[Ru(NO3)(OH)(H2O)4]⁺ cation in water, octahedral, doublet, ligand bound by 1 O; ligand, in any protonation state: nitrate
functional: ωB97M-V/SMD//B3LYP-D4 with no outer waters
remark: a structure keeps a stray imaginary mode
intrinsic atomic orbital charge on Ru: 1.35 e
intrinsic atomic orbital charge on the NO3 ligand: -0.72 e
mean intrinsic atomic orbital charge per water ligand: 0.21 e
intrinsic atomic orbital charge on the hydroxide ligand: -0.46 e
intrinsic atomic orbital charge on the most positive H: 0.450 e
spin population on Ru: 0.84

bare copper(111), butanoic acid adsorbed, surface cell area 0.88 nm²
functional: r²SCAN+rVV10
shortest distance from the molecule's O to the surface's Cu: 2.07 Å
net Bader charge of the adsorbed molecule: -0.05 e

gaseous NbH2, name: niobium dihydride
functional: PBE0-D3(BJ)//ωB97X-D3(BJ)
remark: not checked against measurements
adiabatic ionization energy (the cation is rearranged): 7.07 eV
vertical electron affinity: 0.97 eV
adiabatic electron affinity: 1.05 eV
anion vertical detachment energy: 1.11 eV

hexagonal Si2 V1 (P6222, no. 180), V-rich by 0.2 at.%
functional: PBEsol + dilute-defect thermodynamics
remark: the same calculation in r2SCAN missed its lab check on diffusion in compounds; a lower path may exist
effective activation energy at 300 °C of diffusion by the V vacancy, formation plus migration (along c): 8.34 eV
effective activation energy at 300 °C of diffusion by the Si antisite-vacancy pair, formation plus migration (along c): 13.10 eV

second transition state in the aqueous cleavage of the B-F bond of [B(OH)2F-F]⁻ by water (helped by HF), 3 further explicit waters, etchant at 1 mol/L, dissociative path; at this point: B-O forms and H transfer
functional: B3LYP-D4/C-PCM
B-F distance (bond to the leaving group): 3.481 Å
magnitude of the imaginary frequency: 194 cm-1
B-O distance (forming bond): 2.050 Å
angle between the forming bond and the bond to the leaving group: 88 degrees

adsorbed cyclo[CH(SiH2)CHCHCHCH] on the Si-terminated NiSi2(111) surface
functional: rev-vdW-DF2
net Bader charge on the adsorbate: -0.89 e
work function change on adsorption (one adsorbate per 1.15 nm²): -0.41 eV
highest harmonic wavenumber of the adsorbate: 3101 cm-1

Mo grown pseudomorphically on W(110)
functional: rev-vdW-DF2
remark: the same calculation in r2SCAN+rVV10 missed its lab check on wetting
energy per atom to add monolayer 1 from the unstrained bulk metal (negative if it wets): -0.17 eV
energy per atom to add monolayer 2 from the unstrained bulk metal: -0.01 eV
energy per atom to add monolayer 3 from the unstrained bulk metal: -0.01 eV
change in surface energy from the first monolayer, against the bulk metal: -0.37 J/m²
binding energy per atom of the first monolayer against free atoms (positive if bound): 6.93 eV
energy per atom to bury the first monolayer under the substrate's top layer: 0.14 eV

Si, gold at a substitutional site adjacent to interstitial fluorine (Au(Si)–F(i)), M_tot = 0 μ_B at q = +2, M_tot = 1 μ_B at q = +1
functional: HISS
remark: it has rearranged away from the named sites; this method missed its lab check
transition level above valence band (+2/+1): 0.23 eV
transition level below conduction band (+2/+1): 1.19 eV

homoepitaxial Mo adatom at a close-packed step of Mo(110), Ag solute atoms sitting in every other site of the step edge
functional: RPBE
remark: the same calculation in r2SCAN+rVV10 missed its lab check on metal adatoms; the adatom is metastable, as it's lower once it enters or rearranges the surface; the added element's arrangement is assumed
adsorption energy at the step's foot, from the free atom (negative if bound): -5.188 eV

reaction Al(Me-amd)(CH3)* → Al(Me-amd)* + CH3* on Ru(10-11), Me-amd: N,N'-dimethylacetamidinate
functional: r²SCAN+rVV10//rev-vdW-DF2
remark: the same calculation in rev-vdW-DF2 missed its lab check
activation barrier from the adsorbed reactant: 0.49 eV

bixbyite In2O3 (Ia-3, no. 206), magnesium dopant on an indium site (Mg(In)), In(C2) site, q = +1, without phonon-carrier scattering, n_def = 1e20 cm⁻³
functional: r²SCAN + T-matrix and Boltzmann transport
remark: this method missed its lab check on dopants that give free carriers; the defect's scattering is probably a little low
lattice thermal conductivity at 300 K (with only the defect's force-constant change): 11.6 W/(m K)

nitrogen-on-oxygen substitutional defect in InGaZnO4 (amorphous), at an O site with original bond lengths of 1.84 and 1.88 Å (Ga–O) and 2.03 Å (Zn–O), EF at the CBM, relative to ½N2 and ½O2
functional: HISS
remark: a learned potential made the glass; not checked against measurements, and a related check on crystals missed; one site in one model
formation energy (charge +1): 6.36 eV
formation energy (charge -1): 3.74 eV

N2 adsorbed on bare AlN(10-10), coverage 1.08 per nm², intact
functional: RPBE-D3//r²SCAN+rVV10
remark: not checked against measurements
adsorption energy (negative if bound): -0.37 eV

antipolar orthorhombic (Pbca) HfO2 with Mo on 6.25% of the cation sites and charge-compensating vacancies on 3.12% of the cation sites, zero external stress, random alloy modelled by one Hf29Mo2O64 SQS
functional: PBEsol
remark: not checked against measurements
energy relative to the polar Pca21 phase: -10.0 meV per formula unit

low quartz (SiO2), iridium dopant on a silicon site (Ir(Si)), net spin moment: 1 μB for charge -2, 2 μB for charge -3, metastable defect configuration for charge -2
functional: r2SCAN
remark: the spin is unsure; a lower electronic state was found; an unsure charge correction; such barriers missed their lab check, and real ones can be far lower
classical capture barrier from the configuration-coordinate curves (electron capture at charge -2): 0.09 eV
Marcus capture barrier (electron capture at charge -2): 0.06 eV

amorphous In-Ga-Zn oxide (In:Ga:Zn = 2:2:1), O atom (bonded to 1 In, 1 Ga and 1 Zn; 2.89 Å from the defect) at interstitial H (charge +1; as a hydroxyl; nearest metals Ga at 2.4 Å, In at 2.5 Å, Ga at 2.7 Å, Ga at 2.8 Å and In at 3.2 Å)
functional: r2SCAN
remark: not checked against measurements; a learned potential made the glass; without the cell's charged background, about 0.2 eV higher per unit of positive charge; with the core hole its sign may differ
initial-state O 1s binding-energy shift (relative to its element's mean in the defect-free film): -0.14 eV
initial-state O 1s binding-energy shift (relative to the same atom without the defect): 0.01 eV